Computed values

Calculations on Ir3Cu in R-3m with DFT-r2SCAN yield a mean Bader effective charge Q$_{B}$ of Ir of -0.09 e and a mean Bader effective charge Q$_{B}$ of Cu of 0.27 e.

With r²SCAN+rVV10 shifted to the HSE06 gap, we obtain for cubic tricesium antimonide an α$_{direct}$ at λ = 589 nm of 12 per μm and a η$_{max}$ of an ideal 0.5 μm thick solar cell (direct transitions only) of 22.2 %.

Calculations on tetragonal RhCo$_{3}$La$_{2}$As$_{4}$ in P$\bar{4}$m2 with DFT-r2SCAN yield a highest spin moment in any atom-centred sphere of 1.48 Bohr magnetons.

Calculations on rhombohedral YbPuB$_{2}$O$_{6}$ in R$\bar{3}$ with r²SCAN+U yield a first-neighbor distance r(B–O) of 1.38 angstrom, a first-neighbor distance r(Yb–O) of 2.28 angstrom and a first-neighbor distance r(Pu–O) of 2.35 angstrom.

With DFT-r2SCAN, we obtain for tetragonal PtFr$_{3}$O$_{4}$ in I4/mmm a mean Bader atomic volume of francium of 37.0 Å^3, a mean Bader atomic volume of platinum of 20.3 Å^3 and a mean Bader atomic volume of oxygen of 16.2 Å^3.

With DFT-r2SCAN, we obtain for cubic Al$_{15}$Ni$_{3}$Ge$_{4}$ in Im$\bar{3}$m a nickel electric field gradient (V$_{zz}$) of 0.53 ×10²¹ V/m², a quadrupole asymmetry parameter for nickel of 0.00, a Ni quadrupolar coupling constant C$_{Q}$ (absolute value) of 2.07 MHz, a highest zero-field quadrupole resonance frequency of the Ni nuclei of 1.04 MHz, a germanium electric field gradient (V$_{zz}$) of 6.47 ×10²¹ V/m² and a quadrupole asymmetry parameter for germanium of 0.00.

Calculations on Zr2InBi2 in P4/mbm with r²SCAN+rVV10 yield an intensity reflection coefficient at 450 nm of 51 %, an intensity reflection coefficient at 550 nm of 48 %, an intensity reflection coefficient at 633 nm of 53 % and an intensity reflection coefficient at 650 nm of 53 %.

With DFT-HSE06, we obtain for monoclinic SrInP$_{2}$O$_{8}$ in C2/m a calculated single-spin-channel band gap of 6.49 eV.

With DFT-r2SCAN, we obtain for monoclinic Al$_{2}$Au$_{5}$Ag$_{5}$ in C2/m a mean Bader effective charge Q$_{B}$ of Ag of 0.09 e, a mean Bader effective charge Q$_{B}$ of Au of -0.81 e and a mean Bader effective charge Q$_{B}$ of Al of 1.82 e.

Calculations on rhombohedral WTa$_{3}$Zr$_{2}$ in R$\bar{3}$m with DFT-r2SCAN yield a CIE 1976 lightness of 81, a CIELAB a* of -2, a b* of -2 and a chroma C* of 3.

With DFT-r2SCAN, we obtain for tetragonal Pd$_{4}$Sr$_{2}$Ge$_{3}$As in P$\bar{4}$m2 a D(E$_{F}$) of 0.44 per eV per atom.

Calculations on triclinic GdLiP$_{2}$S$_{6}$ in P$\bar{1}$ with r²SCAN shifted to the HSE06 gap yield a n(589 nm) at 43° from the b axis of 2.29, an index of refraction at 589 nm along a principal axis tilted 36° from a of 2.39 and a refractive index n for 589 nm light polarised at 33° to the c axis of 2.52.